Relaxed structures from a DFT study of these cases:
- a Si dangling bond (backed by three Si, a centre of the Pb family) with added Br near the interface of Si4O5N2 on Si(001)
- a Si dangling bond (backed by three Si, a centre of the Pb family) near the interface of Si4O5N2 on Si(001)

They can include metastable forms and reference structures, such as a clean host or a free molecule. Learned potentials proposed many of the starting structures, and made any amorphous part.

A periodic cell (BrH5N22O54Si154), relaxed in r2SCAN:
236
Lattice="11.5491 0 0 0 11.5491 0 -0.5436 -0.5228 28.8671" pbc="T T T"
O 10.906 7.293 0.176
O 0.394 11.343 0.296
O 3.304 11.319 0.324
Si 10.299 11.414 0.498
Si 2.192 3.552 0.639
Si 9.292 3.844 0.577
O 5.148 6.022 0.59
Si 4.947 11.252 0.625
Si 4.571 7.533 0.653
Si 5.196 3.282 0.82
Si 9.46 7.446 1.013
Si 2.27 7.584 1.012
Si 1.845 11.345 1.116
Si 9.559 1.785 1.808
O 5.554 8.068 1.839
Si 5.468 5.232 2.034
Si 1.789 5.519 2.011
Si 9.55 9.579 1.963
Si 5.487 1.456 2.129
Si 1.836 1.823 2.22
Si 9.369 5.514 2.235
Si 5.535 9.66 2.285
Si 1.819 9.418 2.377
Si 7.584 1.715 3.258
Si 11.355 1.854 3.402
Si 7.383 5.601 3.42
Si 11.403 5.553 3.42
Si 7.616 9.649 3.391
Si 3.644 5.555 3.499
Si 11.34 9.45 3.511
Si 3.696 1.72 3.62
Si 3.69 9.561 3.737
Si 7.498 3.642 4.729
Si 7.499 7.605 4.705
Si 7.584 -0.068 4.816
Si 11.384 3.695 4.848
Si 11.359 7.491 4.806
Si 11.367 11.445 4.776
Si 3.7 3.68 4.906
Si 3.701 7.507 4.87
Si 3.644 11.446 5.045
Si 9.422 3.69 6.149
Si 9.413 7.523 6.13
Si 9.483 -0.108 6.184
Si 1.749 3.675 6.228
Si 5.644 3.663 6.207
Si 1.738 7.527 6.182
Si 5.644 7.549 6.184
Si 1.671 11.433 6.248
Si 5.66 11.425 6.216
Si 5.657 5.614 7.545
Si 9.431 5.613 7.526
Si 1.714 9.471 7.526
Si 5.624 9.481 7.544
Si 9.455 9.475 7.495
Si 1.73 1.777 7.609
Si 5.631 1.765 7.591
Si 9.465 1.79 7.564
Si 1.751 5.617 7.57
Si 3.685 1.751 8.919
Si 7.547 1.76 8.935
Si 3.705 5.621 8.906
Si 7.55 5.605 8.932
Si 11.362 5.617 8.918
Si 3.654 9.493 8.86
Si 7.553 9.489 8.893
Si 11.363 9.483 8.894
Si 11.373 1.777 8.957
Si 3.669 7.588 10.234
Si 7.555 7.566 10.235
Si -0.162 -0.165 10.307
Si 3.669 -0.173 10.277
Si 7.545 -0.158 10.305
Si -0.162 3.688 10.301
Si 3.694 3.673 10.264
Si 7.54 3.67 10.286
Si -0.167 7.578 10.251
Si 5.586 -0.167 11.638
Si 9.458 3.632 11.637
Si 1.785 3.654 11.647
Si 5.609 3.676 11.633
Si 1.752 7.552 11.629
Si 5.616 7.637 11.554
Si 9.467 7.594 11.6
Si 1.775 -0.174 11.685
Si 9.471 -0.148 11.68
Si 9.489 5.619 12.838
Si 5.557 5.702 12.83
Si 5.577 1.737 13.013
Si 1.762 5.597 12.957
Si 5.669 9.491 13.041
Si 9.447 9.482 13.038
Si 1.777 1.746 13.07
Si 9.484 1.749 13.093
Si 1.814 9.447 13.057
Si 7.526 5.776 14.041
Si -0.208 5.461 14.249
Si 3.71 5.712 14.285
Si 7.493 1.717 14.384
Si -0.166 9.413 14.356
Si 3.779 9.397 14.431
Si -0.126 1.724 14.495
Si 3.698 1.8 14.456
Si 7.571 9.611 14.496
Si 7.328 3.857 15.28
Si -0.14 7.39 15.527
Si 7.535 7.548 15.594
Si 3.605 3.874 15.727
Si -0.188 -0.286 15.811
Si 3.791 -0.234 15.758
Si -0.25 3.673 15.862
Si 3.747 7.495 15.865
Si 7.624 -0.033 16.052
Si 9.061 3.861 16.75
Si 5.62 4.45 16.789
Si 9.483 7.085 16.796
Si 1.678 6.984 16.934
Si 5.784 6.8 16.951
Si 1.687 4.542 17.123
Si 1.783 11.115 17.052
Br 2.219 1.788 17.209
Si 5.588 -0.092 17.324
N 9.271 5.428 17.425
Si 9.677 -0.067 17.482
O 8.294 2.75 17.77
O 1.353 7.935 18.248
O 5.367 10.078 18.248
O 6.021 3.929 18.332
N 5.644 1.311 18.42
N 9.77 7.622 18.441
O 10.232 1.101 18.525
O 6.273 6.97 18.514
O 9.466 10.217 18.479
Si 6.888 2.578 18.592
O 1.918 4.026 18.694
Si 9.68 5.992 18.968
Si 1.832 -0.131 19.431
Si 9.371 8.922 19.447
O 11.097 5.409 19.494
N 3.549 -0.13 19.631
O 3.409 8.64 19.612
Si 4.422 9.914 19.587
Si 1.799 8.353 19.745
Si 4.512 1.314 19.773
N 1.032 1.469 19.94
Si 7.115 7.052 19.9
Si 10.853 1.304 20.032
Si 1.894 3.074 20.043
N 7.779 8.654 20.028
O 7.391 2.307 20.098
N 8.459 5.913 20.14
N 1.191 9.949 20.19
N 3.46 2.529 20.55
O 1.349 7.048 20.682
O 7.539 -0.309 20.813
Si 0.417 5.662 20.849
O 10.338 9.013 20.801
O 10.585 -0.024 20.904
O 10.127 2.483 20.887
H 6.115 6.826 20.944
O 5.399 9.692 20.855
O 1.258 4.24 21.081
Si 7.007 9.736 21.09
Si 7.026 1.181 21.229
Si -0.144 10.179 21.245
N 5.344 1.163 21.329
Si 8.993 5.638 21.747
N 10.722 5.876 22.05
H 2.869 0.541 22.082
Si 3.86 1.621 22.062
O 8.618 4.143 22.235
Si 9.241 2.657 22.26
O 7.975 1.647 22.453
O 8.073 6.682 22.576
O 7.325 9.27 22.622
O 0.448 10.403 22.744
Si 7.22 7.816 23.335
O 5.629 7.44 23.375
O 3.941 2.049 23.636
O 10.173 2.418 23.551
H 1.23 4.719 23.749
Si 10.946 6.166 23.735
O 10.796 7.752 24.089
Si 0.985 10.911 24.213
H 7.071 4.38 24.345
N 0.851 5.466 24.317
O 3.215 8.102 24.346
O 2.505 -0.061 24.369
O 9.637 5.537 24.476
O 0.065 0.586 24.714
Si 4.695 7.521 24.695
Si 3.575 1.047 24.909
N 7.827 7.75 24.936
Si 10.466 1.685 24.958
N 7.101 4.956 25.175
N 0.869 9.496 25.159
Si 8.375 6.088 25.333
O 4.907 0.275 25.417
O 4.59 6.034 25.377
Si 10.896 8.764 25.36
O 9.78 9.927 25.432
O 9.183 0.933 25.601
Si 2.189 8.512 25.558
N 5.37 8.625 25.829
O 10.941 2.829 25.982
Si 1.342 5.557 25.971
Si 7.05 8.835 26.046
N 7.263 10.556 26.026
O 3.025 1.961 26.125
Si 5.723 5.151 26.169
O 1.802 7.085 26.224
Si 8.888 11.024 26.243
O 2.472 4.478 26.398
Si 5.923 -0.076 26.652
O 10.864 7.927 26.738
O 2.954 9.388 26.667
N 5.092 3.677 26.792
Si 3.398 3.292 27.01
N 0.002 5.271 27.02
N 8.861 6.158 26.958
Si 4.449 9.107 27.18
O 6.484 1.303 27.295
Si -0.405 3.634 27.359
O 6.284 6.041 27.42
Si 10.45 6.519 27.438
O 7.445 8.387 27.565
O 9.22 11.018 27.834
Si 6.079 2.758 27.922
N 5.097 10.545 27.883
Si 7.616 6.799 27.959
O 0.727 2.83 28.176
O 4.372 7.892 28.226
O 9.906 3.622 28.365
O 7.441 3.445 28.463
H 1.206 7.313 28.526
N 3.19 2.983 28.724

A periodic cell (BrH5N22O54Si154), relaxed in r2SCAN:
236
Lattice="11.5491 0 0 0 11.5491 0 -0.5436 -0.5228 28.8671" pbc="T T T"
O 10.91 7.307 0.163
O 0.396 11.338 0.293
O 3.307 11.315 0.319
Si 10.301 11.411 0.491
Si 2.198 3.549 0.622
Si 9.296 3.846 0.579
O 5.153 6.025 0.585
Si 4.575 7.536 0.647
Si 4.951 11.255 0.614
Si 5.203 3.285 0.809
Si 9.465 7.447 1.004
Si 2.275 7.584 1.009
Si 1.847 11.341 1.113
Si 9.562 1.782 1.804
O 5.56 8.07 1.833
Si 5.471 5.233 2.029
Si 1.792 5.515 2.003
Si 9.552 9.577 1.962
Si 5.489 1.459 2.121
Si 1.839 1.822 2.213
Si 9.368 5.517 2.234
Si 5.54 9.662 2.28
Si 1.822 9.416 2.378
Si 7.585 1.711 3.257
Si 11.358 1.847 3.4
Si 11.405 5.548 3.416
Si 7.383 5.6 3.421
Si 7.618 9.646 3.393
Si 3.646 5.551 3.495
Si 11.342 9.446 3.512
Si 3.698 1.716 3.616
Si 3.695 9.558 3.736
Si 7.499 3.638 4.729
Si 7.5 7.601 4.711
Si 7.585 -0.072 4.821
Si 11.385 3.69 4.846
Si 11.361 7.485 4.806
Si 11.368 11.439 4.78
Si 3.702 3.675 4.904
Si 3.704 7.502 4.871
Si 3.648 11.442 5.048
Si 9.424 3.683 6.15
Si 9.415 7.515 6.136
Si 1.75 3.668 6.226
Si 5.646 3.658 6.209
Si 1.74 7.519 6.184
Si 5.644 7.542 6.192
Si 5.662 11.418 6.228
Si 9.483 11.433 6.193
Si 1.673 11.425 6.252
Si 9.434 5.603 7.532
Si 1.715 9.461 7.532
Si 9.455 9.463 7.507
Si 1.73 1.772 7.611
Si 5.632 1.762 7.599
Si 9.465 1.786 7.571
Si 1.752 5.609 7.572
Si 5.658 5.605 7.554
Si 5.627 9.469 7.56
Si 3.683 1.746 8.925
Si 7.548 1.758 8.946
Si 3.704 5.609 8.913
Si 7.554 5.592 8.942
Si 11.364 5.604 8.925
Si 3.652 9.48 8.872
Si 7.556 9.469 8.915
Si 11.366 9.47 8.905
Si 11.374 1.771 8.963
Si 3.665 7.571 10.248
Si -0.161 -0.172 10.313
Si 3.664 -0.179 10.28
Si 7.548 -0.163 10.31
Si -0.16 3.679 10.315
Si 3.691 3.664 10.277
Si 7.543 3.665 10.309
Si 7.559 7.538 10.264
Si -0.166 7.562 10.262
Si 5.585 -0.173 11.633
Si 5.603 3.671 11.65
Si 1.748 7.528 11.648
Si 5.607 7.606 11.575
Si 9.481 7.562 11.63
Si 1.774 -0.179 11.694
Si 9.473 -0.155 11.688
Si 1.784 3.644 11.667
Si 9.465 3.624 11.661
Si 9.516 5.591 12.896
Si 5.529 5.68 12.878
Si 5.574 1.725 13.015
Si 1.757 5.577 12.995
Si 5.674 9.484 13.027
Si 9.447 9.472 13.039
Si 1.78 1.737 13.092
Si 9.488 1.736 13.111
Si 1.811 9.434 13.055
Si 7.522 5.764 14.051
Si -0.178 5.415 14.338
Si 7.487 1.706 14.385
Si 3.676 5.684 14.36
Si -0.167 9.408 14.356
Si 3.787 9.385 14.406
Si -0.123 1.709 14.523
Si 3.706 1.788 14.473
Si 7.566 9.603 14.488
Si 7.328 3.843 15.282
Si -0.168 7.395 15.54
Si 7.509 7.546 15.591
Si 3.787 -0.268 15.757
Si 3.591 3.835 15.816
Si -0.184 11.249 15.829
Si 3.751 7.525 15.873
Si 7.619 -0.049 16.043
Si -0.229 3.602 15.967
Si 9.057 3.847 16.751
Si 5.628 4.444 16.796
Si 9.448 7.095 16.792
Si 5.771 6.798 16.963
Si 1.661 7.241 16.966
Si 1.773 11.033 17.083
Si 5.593 -0.115 17.323
Br 2.423 1.69 17.262
N 9.22 5.433 17.402
Si 9.659 -0.074 17.475
Si 1.701 4.15 17.462
O 1.725 5.785 17.713
O 8.286 2.745 17.771
O 1.313 8.31 18.164
O 6.02 3.927 18.341
O 5.366 10.069 18.265
N 5.655 1.297 18.404
N 9.733 7.62 18.443
O 10.196 1.103 18.514
O 6.251 6.982 18.526
O 9.445 10.215 18.477
Si 6.884 2.573 18.591
Si 9.615 5.985 18.949
Si 1.82 -0.108 19.44
O 11.017 5.374 19.461
Si 9.351 8.927 19.451
N 3.543 -0.128 19.632
O 3.387 8.653 19.631
Si 4.411 9.919 19.6
Si 4.503 1.319 19.738
Si 1.762 8.458 19.721
Si 1.879 3.09 19.828
N 1.005 1.467 19.886
Si 7.087 7.066 19.915
Si 10.829 1.317 20.013
N 7.762 8.665 20.042
O 7.379 2.315 20.1
N 8.418 5.913 20.14
N 1.186 10.016 20.251
N 3.442 2.557 20.438
O 1.27 7.111 20.548
O 7.504 -0.291 20.827
O 1.332 4.333 20.846
Si 0.395 5.701 20.752
O 10.328 9.038 20.797
O 10.546 0.006 20.907
O 10.118 2.503 20.873
O 5.383 9.695 20.872
H 6.087 6.848 20.96
Si 6.99 9.749 21.103
Si 6.996 1.203 21.236
N 5.308 1.204 21.313
Si -0.178 10.219 21.264
Si 8.998 5.646 21.735
H 2.781 0.646 22.035
Si 3.813 1.687 22.007
N 10.743 5.878 22.014
O 8.628 4.156 22.242
Si 9.235 2.662 22.253
O 7.955 1.671 22.453
O 8.094 6.702 22.567
O 7.323 9.285 22.632
O 0.383 10.444 22.773
Si 7.23 7.824 23.331
O 5.641 7.44 23.37
O 10.175 2.402 23.536
O 3.92 2.08 23.596
H 1.256 4.734 23.737
Si 10.964 6.177 23.704
O 10.816 7.764 24.06
Si 0.98 10.936 24.223
O 2.507 -0.044 24.337
H 7.081 4.387 24.33
N 0.861 5.474 24.303
O 3.223 8.106 24.336
O 9.653 5.555 24.454
Si 4.702 7.523 24.686
O 0.083 0.613 24.761
Si 3.579 1.068 24.871
N 7.837 7.755 24.931
Si 10.459 1.696 24.96
N 7.113 4.962 25.161
N 0.877 9.507 25.152
Si 8.389 6.093 25.319
Si 10.903 8.771 25.338
O 4.91 0.295 25.388
O 4.599 6.035 25.365
O 9.785 9.934 25.415
Si 2.195 8.52 25.546
O 9.177 0.936 25.594
N 5.375 8.625 25.822
O 10.902 2.857 25.979
Si 1.348 5.565 25.961
Si 7.055 8.838 26.04
N 7.263 10.558 26.015
O 3.032 1.976 26.096
Si 5.735 5.154 26.156
O 1.806 7.094 26.213
Si 8.889 11.025 26.233
O 2.48 4.489 26.388
Si 5.919 -0.068 26.629
O 10.866 7.931 26.714
O 2.961 9.394 26.656
N 5.102 3.682 26.78
N 8.87 6.157 26.946
Si 3.406 3.298 26.993
N 0.011 5.28 27.013
Si 4.453 9.111 27.172
O 6.483 1.307 27.279
Si -0.404 3.647 27.357
O 6.292 6.042 27.409
Si 10.457 6.528 27.426
O 7.452 8.388 27.558
O 9.226 11.013 27.825
Si 6.088 2.761 27.91
Si 7.624 6.8 27.947
N 5.096 10.554 27.867
O 0.735 2.831 28.154
O 4.376 7.897 28.22
O 7.457 3.438 28.446
O 9.928 3.646 28.39
H 1.211 7.316 28.523
N 3.197 2.982 28.708

A periodic cell (BrH5N22O54Si154), relaxed in HSE06:
236
Lattice="11.5491 0 0 0 11.5491 0 -0.5436 -0.5228 28.8671" pbc="T T T"
O 10.908 7.28 0.173
O 0.388 11.344 0.324
O 3.299 11.313 0.344
Si 10.297 11.412 0.522
Si 9.293 3.831 0.581
O 5.149 6.028 0.612
Si 4.94 11.248 0.633
Si 2.193 3.558 0.651
Si 4.572 7.536 0.679
Si 5.18 3.289 0.826
Si 9.466 7.442 1.008
Si 2.272 7.58 1.04
Si 1.842 11.345 1.134
Si 9.564 1.783 1.828
O 5.553 8.071 1.863
Si 5.464 5.234 2.049
Si 1.796 5.515 2.036
Si 9.555 9.572 1.975
Si 5.481 1.459 2.132
Si 1.841 1.826 2.232
Si 9.373 5.51 2.235
Si 5.533 9.662 2.3
Si 1.817 9.418 2.394
Si 7.582 1.714 3.264
Si 11.36 1.855 3.414
Si 7.387 5.596 3.427
Si 11.402 5.55 3.43
Si 7.618 9.646 3.399
Si 3.647 5.557 3.518
Si 11.339 9.448 3.526
Si 3.699 1.721 3.631
Si 3.69 9.564 3.751
Si 7.5 3.639 4.736
Si 7.502 7.603 4.71
Si 7.586 -0.068 4.821
Si 11.36 7.488 4.816
Si 11.37 11.446 4.784
Si 3.704 3.679 4.918
Si 11.385 3.695 4.86
Si 3.703 7.509 4.882
Si 3.645 11.448 5.056
Si 9.413 7.522 6.137
Si 9.485 -0.106 6.189
Si 1.752 3.675 6.235
Si 5.649 3.663 6.215
Si 9.422 3.688 6.156
Si 1.739 7.526 6.19
Si 5.648 7.549 6.19
Si 5.663 11.425 6.222
Si 1.671 11.433 6.255
Si 9.432 5.612 7.531
Si 1.716 9.471 7.53
Si 5.627 9.481 7.549
Si 9.457 9.476 7.497
Si 1.732 1.777 7.614
Si 5.634 1.763 7.596
Si 9.466 1.79 7.569
Si 1.754 5.617 7.576
Si 5.659 5.614 7.55
Si 3.688 1.75 8.921
Si 7.55 1.759 8.939
Si 3.708 5.622 8.91
Si 7.552 5.605 8.936
Si 11.363 5.618 8.921
Si 3.657 9.494 8.861
Si 7.556 9.491 8.895
Si 11.365 9.485 8.895
Si 11.375 1.777 8.96
Si 3.671 7.59 10.234
Si 7.558 7.568 10.235
Si -0.16 -0.165 10.308
Si 3.671 -0.173 10.278
Si 7.547 -0.158 10.308
Si -0.159 3.689 10.301
Si 3.697 3.673 10.263
Si 7.542 3.67 10.286
Si -0.165 7.58 10.25
Si 5.588 -0.167 11.638
Si 9.46 3.633 11.634
Si 1.787 3.656 11.643
Si 5.611 3.673 11.63
Si 1.754 7.555 11.628
Si 5.617 7.64 11.551
Si 9.47 7.598 11.599
Si 1.777 -0.173 11.684
Si 9.474 -0.146 11.68
Si 9.494 5.62 12.831
Si 5.559 5.701 12.819
Si 5.576 1.737 13.011
Si 1.766 5.599 12.951
Si 5.671 9.491 13.04
Si 9.448 9.484 13.037
Si 1.778 1.75 13.065
Si 9.486 1.752 13.089
Si 1.815 9.448 13.057
Si 7.527 5.777 14.026
Si -0.203 5.465 14.242
Si 3.716 5.711 14.274
Si 7.495 1.718 14.377
Si -0.165 9.416 14.354
Si 3.781 9.397 14.427
Si -0.124 1.73 14.487
Si 3.696 1.802 14.453
Si 7.572 9.613 14.493
Si 7.332 3.861 15.267
Si -0.136 7.391 15.523
Si 7.539 7.542 15.579
Si 3.608 3.876 15.715
Si -0.191 -0.276 15.801
Si 3.785 -0.23 15.751
Si -0.248 3.679 15.851
Si 3.757 7.488 15.852
Si 7.62 -0.028 16.044
Si 9.062 3.866 16.74
Si 5.625 4.452 16.772
Si 9.482 7.079 16.785
Si 5.793 6.798 16.941
Si 1.69 6.98 16.919
Si 1.78 11.136 17.039
Si 1.692 4.539 17.105
Br 2.214 1.8 17.183
Si 5.578 -0.082 17.317
N 9.276 5.428 17.424
Si 9.673 -0.061 17.474
O 8.286 2.749 17.746
O 1.38 7.929 18.234
O 5.362 10.091 18.24
O 6.02 3.927 18.311
N 5.634 1.321 18.404
N 9.756 7.627 18.425
O 10.224 1.097 18.526
O 6.288 6.975 18.5
O 9.461 10.217 18.458
Si 6.885 2.578 18.573
O 1.915 4.026 18.676
Si 9.677 6.003 18.964
Si 1.833 -0.121 19.413
Si 9.37 8.93 19.432
O 11.093 5.429 19.495
N 3.547 -0.118 19.616
O 3.416 8.652 19.607
Si 4.422 9.928 19.578
Si 1.81 8.358 19.73
Si 4.506 1.325 19.758
N 1.032 1.476 19.917
Si 7.121 7.066 19.89
Si 10.856 1.301 20.027
Si 1.891 3.081 20.026
N 7.782 8.668 20.023
O 7.391 2.299 20.074
N 8.462 5.93 20.14
N 1.2 9.954 20.167
N 3.453 2.533 20.539
O 1.354 7.058 20.67
O 7.536 -0.304 20.829
Si 0.418 5.677 20.842
O 10.349 9.02 20.774
O 5.4 9.707 20.842
O 10.606 -0.027 20.898
O 10.131 2.466 20.897
H 6.115 6.843 20.931
O 1.258 4.252 21.06
Si 7.003 9.741 21.088
Si 7.02 1.19 21.216
Si -0.129 10.175 21.228
N 5.339 1.179 21.308
Si 8.998 5.65 21.745
Si 3.857 1.622 22.047
N 10.727 5.895 22.048
H 2.871 0.538 22.068
O 8.639 4.149 22.22
Si 9.238 2.656 22.261
O 7.956 1.67 22.44
O 8.062 6.678 22.574
O 7.31 9.261 22.616
O 0.465 10.382 22.728
Si 7.207 7.811 23.331
O 5.619 7.437 23.38
O 3.945 2.038 23.623
O 10.144 2.407 23.566
H 1.237 4.739 23.736
Si 10.942 6.173 23.736
O 10.79 7.752 24.105
Si 0.986 10.901 24.199
N 0.839 5.463 24.318
O 2.496 -0.052 24.361
H 7.072 4.375 24.357
O 3.215 8.09 24.357
O 9.627 5.544 24.464
O 0.048 0.565 24.685
Si 4.696 7.515 24.705
Si 3.576 1.045 24.9
N 7.812 7.75 24.933
Si 10.461 1.667 24.962
N 7.103 4.955 25.182
N 0.872 9.49 25.155
Si 8.37 6.094 25.327
O 4.897 0.263 25.418
O 4.601 6.031 25.387
Si 10.9 8.759 25.375
O 9.777 9.911 25.471
O 9.19 0.915 25.624
Si 2.187 8.498 25.563
N 5.363 8.62 25.841
O 10.959 2.799 25.988
Si 1.335 5.546 25.969
N 7.257 10.553 26.042
O 3.04 1.967 26.115
Si 7.043 8.832 26.05
Si 5.731 5.15 26.179
O 1.796 7.072 26.224
Si 8.885 11.014 26.271
O 2.467 4.471 26.393
Si 5.908 -0.083 26.656
O 10.884 7.917 26.747
O 2.948 9.365 26.678
N 5.093 3.681 26.803
N 8.866 6.167 26.948
Si 3.399 3.294 27.009
N -0.006 5.255 27.015
Si 4.443 9.098 27.194
O 6.455 1.299 27.301
Si -0.412 3.619 27.359
O 6.296 6.032 27.431
Si 10.454 6.511 27.437
O 7.443 8.382 27.563
Si 6.066 2.752 27.934
N 5.084 10.54 27.89
O 9.21 11.012 27.862
Si 7.625 6.799 27.954
O 0.71 2.837 28.206
O 9.883 3.602 28.343
O 4.371 7.898 28.253
O 7.426 3.416 28.494
H 1.212 7.29 28.549
N 3.182 2.99 28.723
